Computed values

Y3PdZn2 in P4/mmm | PBEsol+DMFT | max. long-lived d moment (PM state) 0.013 Bohr magnetons | maximum short-time (τ = 0) d-shell moment 0.742 Bohr magnetons | effective mass enhancement 1.001
Mn3Ga in Pmm2, at 4 GPa | PET-OMat-S (machine-learned potential) | volume 11.9 A^3/atom
Ti2WHf3 in P4/mmm | GGA-PBEsol | B_0 123 GPa
Ti2SiGe in Pmmm, +4.5% shear strain between [001] and [100] | LAK | DOS within ~0.2 eV of E_F 0.529 states/eV per atom | Fermi velocity averaged over the Fermi surface 3.913 10⁵ m/s | strain energy E_s 6.534 meV/atom | shearing stress 2.886 GPa
Hf3TaS2Te5Se in Pm | rVV10 | volume 27.9 A^3/atom
Fe2Pt5Zn in I4/mmm, spins ferromagnetic | PBEsol+SOC | DOS within ~0.4 eV of E_F 0.800 states/eV per atom | largest on-site spin moment 2.905 Bohr magnetons | maximum absolute local orbital moment 0.054 Bohr magnetons
Sn4Se3Te, 2D form | GW (G₀W₀@r2SCAN) | calculated bandgap 1.98 eV
HgAl4As4S in R3m, on the lattice of HgGa4As4S | HSE | calculated lowest direct bandgap 2.042 eV
CoPt2Ni8 in C2/m, -0.5% biaxial strain in the (010) plane | HSE | calculated bandgap 0.00 eV
TiRhPtCu in Pmmm, at 1.5 GPa | HISS | DOS within ~0.2 eV of E_F 0.136 states/eV per atom
Mg2Lu2O5 in P63/mmc | WC | calculated lowest direct bandgap 2.626 eV
GaBN2 in P-6m2, at 4 GPa | DSH | calculated bandgap 3.04 eV
Mo2As3 in C2/m, +0.8% biaxial strain in the (001) plane | LDA | calculated bandgap 0.00 eV
Hf2TiCrN4 in Imma, Imma order with 62% unlike pairs | GGA-PBEsol | volume 10.2 A^3/atom
PbZnS2O8 in P-3, on the lattice of BaZnS2O8 | GGA-PBEsol | single-crystal elastic constant C33 71.11 GPa | single-crystal elastic constant C44 12.41 GPa | ν (Hill average) 0.281 | longitudinal wave velocity of the polycrystalline aggregate 3.532 km s⁻¹ | transverse acoustic velocity v_T in polycrystalline form 1.950 km s⁻¹ | elastic-constant Debye temperature T_D 273.6 K
SrTiV2O8 in P-3m1 | r²SCAN | volume 14.6 A^3/atom
YTaN2O in P4mm, at 5 GPa | r²SCAN | hole eff. mass (directional harmonic avg.) 0.456 m₀
Cd6S2SeTe3 in P3m1, +2% uniaxial strain along [0001] | GGA-PBEsol | strain energy E_s 1.917 meV/atom | uniaxial stress (+ tensile, − compressive) 1.115 GPa
Rh2Zn3Pt3 in C222 | GGA-PBEsol | DOS within ~0.2 eV of E_F 0.847 states/eV per atom | shear modulus (VRH average) 62.32 GPa | E_Hill 170.6 GPa | ν (Hill average) 0.369 | longitudinal wave velocity of the polycrystalline aggregate 4.533 km s⁻¹ | transverse acoustic velocity v_T in polycrystalline form 2.065 km s⁻¹
PbNbF6 in Fm-3m | LDA | single-crystal elastic constant C11 168.4 GPa | single-crystal elastic constant C12 15.36 GPa | single-crystal elastic constant C44 -3.51 GPa
wurtzite GaSb | GGA-PBEsol | B_0 51 GPa; vs expt.: GaSb (zincblende, F-43m): bulk modulus = 57 GPa
Ni2CuIn4 in R-3m | GGA-PBEsol (remark: without LO-TO splitting) | highest Γ-point phonon frequency 230 cm-1
Ga4AlPN6 in R3, on the lattice of Ga4AlBN6 | r²SCAN | single-crystal elastic constant C11 363.6 GPa | single-crystal elastic constant C12 170.4 GPa | single-crystal elastic constant C13 192.8 GPa | single-crystal elastic constant C33 469.2 GPa | single-crystal elastic constant C44 -67.78 GPa
NbCoAl in P-62m | SevenNet-l3i5 (machine-learned potential) (remark: doubtful: it relaxed to a cell whose proportions differ from the given one's by over 8%) | single-crystal elastic constant C44 66.77 GPa | ν (Hill average) 0.419 | longitudinal wave velocity of the polycrystalline aggregate 5.838 km s⁻¹ | transverse acoustic velocity v_T in polycrystalline form 2.183 km s⁻¹ | elastic-constant Debye temperature T_D 303.3 K
CaAgS2 in P4/mmm | GGA-PBEsol | volume 20.0 A^3/atom
ErSH in P-6m2 | GGA-PBEsol | calculated bandgap 0.00 eV
Cs2TlAlCl6 in Fm-3m, -0.75% biaxial strain in the (111) plane | HSE | cell parameter a 10.83 Å | calculated density 3.712 g/cm3 | average nearest-neighbour interatomic distance 2.706 Å | shortest Cl–X distance (X in the first shell) 2.334 Å | distance from Cl to its farthest first-shell neighbor 2.334 Å | strain along the (111) plane normal 1.093 %
HfZrSnTe6 in P3m1, -0.8% biaxial strain in the (11-20) plane | r2SCAN+rVV10 | DOS within ~0.2 eV of E_F 0.220 states/eV per atom | strain energy E_s 0.799 meV/atom | mean in-plane normal stress in the tension-positive convention -0.466 GPa
Cd3SnTe4 in Pm-3m, +1.5% shear strain between [110] and [001] | HSE | DOS within ~0.2 eV of E_F 0.149 states/eV per atom
Mg4SSe2Te in Aem2 | HSE | 50th-percentile optical transition energy 7.032 eV | energy difference ΔE with respect to the I-42m ordered configuration 5.761 meV/atom
InF3 in R-3c, -2% biaxial strain in the (0001) plane | GGA-PBEsol (remark: doubtful) | hole eff. mass (directional harmonic avg.) 2.996 m₀
Sr2Ti2O5 in Pmmm | r²SCAN | E_form -3.24 eV/atom